Relaxed structures from a DFT study of Sn on C's site at the 90° Shockley partial in C (Fd-3m)

They can include metastable forms and reference structures, such as a clean host or a free molecule. Learned potentials proposed many of the starting structures, and made any amorphous part.

The defect in the dipole's cell (C575Sn), relaxed in r2SCAN:
576
Lattice="12.3639 -12.4029 0.0097 13.8274 12.4029 -0.0127 0 0 10.0687" pbc="T T T"
C 12.932 -10.568 0.014
C 14.341 -10.037 0.016
C 9.917 -8.518 0.012
C 14.279 -8.496 0.011
C 11.367 -7.99 0.012
C 15.699 -7.967 0.008
C 6.92 -6.461 0.014
C 11.341 -6.438 0.009
C 15.683 -6.446 0.007
C 8.396 -5.925 0.004
C 12.799 -5.925 0.009
C 12.817 -4.38 0.009
C 17.126 -4.44 0.005
C 18.555 -3.973 0.013
C 14.282 -3.875 0.007
C 5.403 -3.847 0.004
C 9.896 -3.842 0.006
C 18.588 -2.474 0.013
C 9.958 -2.289 0.009
C 14.35 -2.332 0.006
C 20.014 -2.17 0.031
C 2.365 -1.813 0.014
C 11.474 -1.791 0.008
C 15.822 -1.838 0
C 2.204 -0.246 0.031
C 11.625 -0.245 0.018
C 0.721 0.265 0.013
C 4.984 0.316 0.045
C 13.109 0.259 0.006
C 13.25 1.805 0.008
C 22.384 1.77 0.002
C 4.836 1.891 0.006
C 8.998 1.928 0.017
C 19.231 2.242 0.031
C 14.739 2.313 0.006
C 23.822 2.336 0.001
C 10.43 2.375 0.007
C 19.262 3.822 0.017
C 10.486 3.9 0.004
C 14.814 3.86 0.005
C 11.933 4.395 0.003
C 16.299 4.368 0.006
C 20.759 4.351 0.008
C 7.638 5.943 -0.006
C 11.956 5.926 0.001
C 16.317 5.925 0.003
C 9.081 6.431 0.006
C 13.401 6.441 0
C 17.788 6.448 0.005
C 9.078 7.938 0.012
C 13.385 7.983 -0.003
C 17.768 8.012 -0.001
C 14.824 8.507 -0.003
C 14.762 10.054 -0.004
C 8.775 0.446 0.174
Sn 20.363 -0.3 0.347
C 7.275 0.457 0.842
C 6.947 1.943 1.138
C 7.663 -3.813 1.234
C 7.675 -2.233 1.204
C 9.262 -1.741 1.25
C 22.134 -0.433 1.219
C 24.766 0.249 1.249
C 8.328 2.473 1.248
C 5.482 4.454 1.23
C 12.597 10.036 1.249
C 10.762 -10.583 1.269
C 12.184 -10.049 1.271
C 12.113 -8.503 1.27
C 16.426 -8.473 1.261
C 9.153 -8.022 1.272
C 13.547 -7.982 1.269
C 9.131 -6.447 1.267
C 13.524 -6.441 1.268
C 17.839 -6.446 1.254
C 19.283 -5.964 1.265
C 6.18 -5.935 1.272
C 10.604 -5.925 1.269
C 14.968 -5.929 1.266
C 19.283 -4.469 1.276
C 10.617 -4.365 1.267
C 14.986 -4.396 1.266
C 6.171 -4.345 1.26
C 20.726 -3.987 1.317
C 12.1 -3.861 1.268
C 16.434 -3.903 1.265
C 20.719 -2.495 1.328
C 16.492 -2.363 1.266
C 3.133 -2.32 1.274
C 12.167 -2.315 1.269
C 17.94 -1.894 1.276
C 22.149 -1.948 1.27
C 4.593 -1.761 1.283
C 13.655 -1.811 1.265
C 13.787 -0.265 1.259
C 18.027 -0.304 1.301
C 4.441 -0.199 1.343
C 9.515 -0.191 1.312
C 15.277 0.239 1.25
C 2.899 0.293 1.303
C 10.97 0.281 1.284
C 11.1 1.83 1.269
C 15.436 1.785 1.261
C 2.718 1.855 1.268
C 21.555 2.227 1.285
C 12.562 2.329 1.267
C 16.961 2.283 1.269
C 4.104 2.402 1.259
C 17.025 3.843 1.266
C 21.497 3.822 1.268
C 12.635 3.871 1.263
C 8.347 3.958 1.256
C 9.786 4.423 1.261
C 14.1 4.381 1.262
C 18.523 4.354 1.28
C 9.801 5.933 1.264
C 14.125 5.926 1.26
C 18.53 5.932 1.265
C 11.238 6.439 1.259
C 15.585 6.444 1.26
C 11.227 7.965 1.257
C 15.567 7.997 1.257
C 12.652 8.494 1.254
C 17.022 8.53 1.258
C 14.01 10.568 1.252
C 13.87 12.14 1.252
C 19.819 1.763 1.403
C 19.339 0.312 1.773
C 7.372 -0.159 2.316
C 6.208 2.468 2.434
C 12.935 -10.567 2.53
C 14.343 -10.034 2.533
C 9.915 -8.523 2.528
C 14.28 -8.494 2.528
C 11.366 -7.992 2.528
C 15.702 -7.97 2.524
C 6.921 -6.457 2.53
C 11.34 -6.441 2.527
C 15.686 -6.445 2.523
C 8.393 -5.92 2.522
C 12.798 -5.927 2.526
C 17.122 -5.942 2.517
C 12.815 -4.383 2.526
C 17.132 -4.432 2.523
C 8.397 -4.338 2.512
C 18.571 -3.965 2.528
C 14.277 -3.878 2.525
C 5.434 -3.816 2.524
C 9.891 -3.836 2.526
C 18.582 -2.475 2.542
C 22.838 -2.422 2.53
C 9.942 -2.278 2.531
C 14.341 -2.337 2.524
C 5.393 -2.219 2.515
C 2.357 -1.815 2.528
C 11.467 -1.787 2.533
C 15.798 -1.842 2.525
C 7.021 -1.698 2.451
C 15.896 -0.29 2.528
C 24.095 -0.283 2.517
C 2.199 -0.245 2.537
C 11.616 -0.244 2.547
C 17.322 0.181 2.528
C 22.603 0.201 2.486
C 0.726 0.265 2.522
C 13.108 0.26 2.534
C 13.249 1.806 2.526
C 22.366 1.766 2.513
C 4.812 1.941 2.525
C 8.966 1.877 2.516
C 14.737 2.314 2.523
C 23.815 2.329 2.513
C 10.415 2.352 2.524
C 10.478 3.889 2.52
C 14.813 3.862 2.521
C 6.203 3.963 2.471
C 11.929 4.388 2.52
C 16.298 4.372 2.524
C 20.757 4.361 2.533
C 7.633 4.45 2.508
C 7.639 5.948 2.518
C 11.954 5.922 2.518
C 16.319 5.931 2.519
C 9.084 6.429 2.53
C 13.4 6.439 2.517
C 17.794 6.458 2.522
C 9.082 7.93 2.543
C 13.384 7.981 2.514
C 17.778 8.03 2.515
C 10.507 8.458 2.525
C 14.822 8.505 2.514
C 14.759 10.051 2.512
C 11.865 10.545 2.513
C 8.822 0.316 2.553
C 17.612 1.762 2.568
C 19.22 2.316 2.626
C 19.251 3.859 2.575
C 19.952 -1.927 2.651
C 5.035 0.445 2.697
C 19.569 -0.418 3.042
C 6.523 0.453 3.375
C 18.078 -0.454 3.671
C 21.964 -0.319 3.738
C 6.851 1.931 3.67
C 10.759 -10.587 3.785
C 12.183 -10.05 3.788
C 12.112 -8.505 3.787
C 16.426 -8.466 3.787
C 9.164 -8.004 3.788
C 13.546 -7.983 3.786
C 9.138 -6.44 3.783
C 13.524 -6.443 3.785
C 17.844 -6.441 3.773
C 19.285 -5.952 3.784
C 6.178 -5.933 3.789
C 10.607 -5.921 3.784
C 14.966 -5.931 3.783
C 10.62 -4.365 3.783
C 14.982 -4.402 3.783
C 19.29 -4.449 3.792
C 6.17 -4.347 3.781
C 20.725 -3.959 3.809
C 12.101 -3.861 3.784
C 16.426 -3.911 3.782
C 7.658 -3.813 3.77
C 16.471 -2.389 3.786
C 20.713 -2.448 3.838
C 3.124 -2.328 3.78
C 12.169 -2.317 3.786
C 7.667 -2.229 3.752
C 17.897 -1.942 3.78
C 22.095 -1.895 3.772
C 4.562 -1.761 3.778
C 13.652 -1.811 3.784
C 9.223 -1.741 3.81
C 13.78 -0.262 3.791
C 4.293 -0.192 3.839
C 15.249 0.241 3.785
C 24.777 0.246 3.766
C 2.851 0.287 3.805
C 10.92 0.287 3.82
C 11.09 1.83 3.789
C 15.418 1.792 3.79
C 2.715 1.859 3.785
C 12.559 2.327 3.783
C 16.93 2.302 3.795
C 21.595 2.302 3.796
C 4.105 2.418 3.785
C 8.292 2.392 3.758
C 8.33 3.92 3.766
C 12.634 3.87 3.78
C 17.013 3.856 3.79
C 21.53 3.857 3.785
C 9.777 4.403 3.777
C 14.099 4.38 3.78
C 18.513 4.378 3.805
C 5.486 4.453 3.75
C 9.796 5.92 3.781
C 14.124 5.925 3.777
C 18.525 5.943 3.789
C 11.238 6.429 3.777
C 15.584 6.443 3.777
C 11.229 7.953 3.775
C 15.566 7.994 3.773
C 12.654 8.488 3.773
C 17.017 8.527 3.773
C 12.602 10.032 3.768
C 14.015 10.567 3.771
C 13.884 12.139 3.768
C 9.368 -0.195 3.858
C 20.13 1.754 3.873
C 20.494 0.196 4.008
C 6.431 -0.178 4.829
C 12.937 -10.567 5.049
C 14.344 -10.036 5.05
C 9.917 -8.521 5.046
C 14.282 -8.492 5.046
C 11.367 -7.991 5.046
C 15.703 -7.962 5.042
C 6.92 -6.457 5.048
C 11.341 -6.439 5.044
C 15.688 -6.437 5.041
C 8.395 -5.924 5.039
C 12.798 -5.926 5.044
C 17.128 -5.932 5.034
C 12.815 -4.381 5.043
C 17.143 -4.414 5.039
C 8.401 -4.347 5.028
C 14.279 -3.876 5.042
C 18.591 -3.931 5.048
C 5.402 -3.845 5.039
C 9.896 -3.842 5.041
C 22.83 -2.422 5.027
C 5.345 -2.29 5.028
C 9.957 -2.288 5.044
C 14.343 -2.333 5.043
C 2.367 -1.813 5.05
C 11.472 -1.791 5.044
C 15.808 -1.838 5.037
C 6.798 -1.724 4.962
C 15.959 -0.29 5.013
C 24.105 -0.289 5.011
C 17.492 0.19 4.973
C 22.65 0.188 4.978
C 0.731 0.265 5.05
C 13.101 0.259 5.045
C 17.672 1.744 5.016
C 13.244 1.806 5.045
C 22.38 1.765 5.039
C 4.837 1.892 5.04
C 14.73 2.316 5.044
C 23.821 2.331 5.037
C 6.21 2.449 4.966
C 10.43 2.374 5.041
C 10.487 3.897 5.038
C 14.81 3.863 5.042
C 6.199 3.953 4.999
C 7.633 4.441 5.021
C 11.933 4.393 5.038
C 16.294 4.374 5.044
C 20.757 4.358 5.042
C 7.639 5.943 5.028
C 11.957 5.924 5.036
C 16.315 5.929 5.04
C 9.081 6.432 5.038
C 13.402 6.44 5.035
C 17.785 6.456 5.041
C 9.077 7.942 5.047
C 13.387 7.98 5.032
C 17.767 8.016 5.034
C 10.505 8.46 5.026
C 14.825 8.506 5.032
C 14.764 10.052 5.031
C 11.863 10.541 5.02
C 18.623 -2.402 5.058
C 20.073 -1.935 5.133
C 2.21 -0.246 5.067
C 11.621 -0.245 5.055
C 4.986 0.317 5.08
C 8.998 1.927 5.052
C 19.251 2.246 5.067
C 19.26 3.831 5.053
C 8.775 0.445 5.209
C 20.401 -0.446 5.425
C 7.275 0.457 5.877
C 21.916 -0.443 6.122
C 7.675 -2.232 6.239
C 18.061 -0.324 6.248
C 6.948 1.942 6.172
C 10.768 -10.584 6.297
C 12.188 -10.049 6.303
C 12.114 -8.503 6.303
C 16.427 -8.471 6.294
C 9.153 -8.023 6.303
C 13.548 -7.981 6.303
C 9.131 -6.447 6.3
C 13.526 -6.44 6.301
C 17.841 -6.443 6.286
C 19.285 -5.962 6.294
C 6.179 -5.932 6.305
C 10.604 -5.925 6.302
C 14.97 -5.927 6.299
C 19.29 -4.463 6.302
C 10.617 -4.365 6.302
C 14.987 -4.394 6.299
C 6.171 -4.344 6.295
C 20.724 -3.978 6.331
C 12.1 -3.861 6.303
C 16.437 -3.898 6.296
C 7.663 -3.812 6.269
C 16.492 -2.361 6.294
C 3.135 -2.319 6.309
C 12.166 -2.315 6.305
C 17.94 -1.886 6.294
C 22.121 -1.945 6.284
C 4.594 -1.76 6.317
C 13.653 -1.81 6.301
C 9.262 -1.741 6.285
C 13.786 -0.264 6.297
C 9.514 -0.191 6.348
C 15.278 0.24 6.284
C 24.77 0.244 6.271
C 2.904 0.293 6.337
C 10.969 0.281 6.321
C 19.885 1.705 6.35
C 11.099 1.83 6.306
C 15.437 1.786 6.295
C 2.72 1.855 6.302
C 21.551 2.222 6.297
C 12.561 2.329 6.303
C 16.967 2.282 6.295
C 4.105 2.403 6.293
C 8.328 2.472 6.282
C 17.026 3.843 6.298
C 21.498 3.823 6.295
C 12.634 3.871 6.299
C 8.348 3.956 6.29
C 9.787 4.42 6.293
C 14.1 4.381 6.298
C 18.523 4.358 6.307
C 5.483 4.456 6.263
C 9.803 5.928 6.294
C 14.125 5.926 6.296
C 18.53 5.935 6.298
C 11.239 6.437 6.293
C 15.585 6.445 6.296
C 11.228 7.963 6.289
C 15.568 7.997 6.293
C 12.653 8.49 6.287
C 17.022 8.531 6.294
C 12.598 10.03 6.281
C 14.011 10.566 6.285
C 13.875 12.138 6.281
C 20.721 -2.481 6.362
C 4.443 -0.199 6.377
C 19.504 0.148 6.433
C 7.371 -0.159 7.351
C 22.58 0.202 7.446
C 17.122 -5.944 7.549
C 8.397 -4.338 7.546
C 22.831 -2.41 7.549
C 5.394 -2.219 7.55
C 7.021 -1.698 7.486
C 15.936 -0.286 7.543
C 24.082 -0.292 7.496
C 17.397 0.185 7.512
C 22.376 1.773 7.52
C 23.821 2.33 7.536
C 6.208 2.468 7.468
C 6.203 3.962 7.504
C 7.633 4.449 7.54
C 7.639 5.945 7.548
C 13.385 7.98 7.548
C 10.504 8.461 7.549
C 14.822 8.505 7.549
C 14.76 10.051 7.545
C 11.861 10.544 7.533
C 12.937 -10.567 7.562
C 14.344 -10.034 7.567
C 9.917 -8.521 7.558
C 14.281 -8.494 7.561
C 11.367 -7.991 7.56
C 15.703 -7.97 7.557
C 6.921 -6.459 7.561
C 11.341 -6.44 7.56
C 15.686 -6.445 7.556
C 8.394 -5.92 7.555
C 12.799 -5.926 7.56
C 12.817 -4.381 7.559
C 17.132 -4.434 7.553
C 18.572 -3.971 7.551
C 14.28 -3.876 7.557
C 5.434 -3.817 7.559
C 9.891 -3.836 7.561
C 18.589 -2.483 7.555
C 9.942 -2.278 7.566
C 14.347 -2.333 7.556
C 19.979 -1.96 7.635
C 2.358 -1.816 7.561
C 11.467 -1.787 7.568
C 15.809 -1.838 7.552
C 2.201 -0.245 7.569
C 11.618 -0.244 7.584
C 0.729 0.265 7.55
C 8.822 0.316 7.588
C 13.113 0.26 7.57
C 17.652 1.745 7.573
C 13.252 1.805 7.561
C 4.812 1.94 7.559
C 8.966 1.877 7.551
C 14.742 2.313 7.557
C 19.247 2.276 7.586
C 10.415 2.352 7.559
C 19.257 3.836 7.573
C 10.478 3.888 7.555
C 14.816 3.86 7.556
C 11.929 4.388 7.555
C 16.301 4.368 7.556
C 20.759 4.358 7.557
C 11.953 5.922 7.552
C 16.32 5.929 7.554
C 9.086 6.422 7.552
C 13.4 6.438 7.552
C 17.795 6.455 7.556
C 9.084 7.918 7.558
C 17.779 8.029 7.55
C 5.035 0.445 7.732
C 19.663 -0.46 7.834
C 6.523 0.453 8.41
C 18.146 -0.461 8.64
C 20.564 0.324 8.618
C 21.998 -0.297 8.699
C 6.851 1.931 8.704
C 10.758 -10.586 8.81
C 12.182 -10.05 8.819
C 12.111 -8.504 8.82
C 16.424 -8.468 8.821
C 9.167 -7.999 8.82
C 13.546 -7.983 8.82
C 9.141 -6.438 8.816
C 13.523 -6.443 8.818
C 17.84 -6.448 8.805
C 19.282 -5.962 8.814
C 6.179 -5.938 8.821
C 10.608 -5.919 8.818
C 14.966 -5.933 8.816
C 19.284 -4.466 8.818
C 10.621 -4.364 8.817
C 14.984 -4.401 8.815
C 6.171 -4.35 8.815
C 20.733 -3.997 8.814
C 12.104 -3.86 8.818
C 16.428 -3.913 8.812
C 7.658 -3.814 8.805
C 20.711 -2.51 8.835
C 16.482 -2.385 8.81
C 3.124 -2.329 8.815
C 12.172 -2.316 8.82
C 7.667 -2.23 8.786
C 17.918 -1.947 8.793
C 22.087 -1.9 8.792
C 4.561 -1.762 8.813
C 13.661 -1.809 8.817
C 9.223 -1.741 8.844
C 13.797 -0.263 8.821
C 15.284 0.241 8.81
C 24.772 0.249 8.773
C 2.849 0.286 8.839
C 11.091 1.83 8.823
C 15.436 1.788 8.818
C 20.146 1.782 8.782
C 2.713 1.858 8.819
C 12.562 2.327 8.818
C 16.954 2.289 8.816
C 21.609 2.321 8.805
C 4.104 2.417 8.819
C 8.292 2.392 8.792
C 17.022 3.845 8.817
C 8.33 3.92 8.8
C 12.635 3.87 8.814
C 21.538 3.864 8.813
C 5.484 4.449 8.784
C 9.776 4.404 8.811
C 14.101 4.379 8.814
C 18.521 4.356 8.825
C 9.796 5.921 8.813
C 14.125 5.925 8.811
C 18.53 5.932 8.817
C 11.237 6.431 8.809
C 15.585 6.442 8.811
C 11.227 7.958 8.805
C 15.566 7.993 8.808
C 12.653 8.491 8.804
C 17.018 8.525 8.807
C 12.601 10.034 8.797
C 14.014 10.568 8.8
C 13.881 12.14 8.787
C 4.292 -0.192 8.874
C 9.368 -0.195 8.893
C 10.921 0.287 8.854
C 6.431 -0.178 9.864
C 6.798 -1.724 9.997
C 15.984 -0.294 10.046
C 24.13 -0.28 10.025
C 17.535 0.199 10.024
C 22.704 0.199 10.011
C 6.209 2.448 10.001
C 6.199 3.953 10.034
C 11.867 10.545 10.047
C 17.117 -5.947 10.068
C 8.401 -4.348 10.063
C 22.833 -2.416 10.06
C 5.345 -2.291 10.062
C 17.682 1.745 10.053
C 7.632 4.441 10.056
C 10.503 8.463 10.058
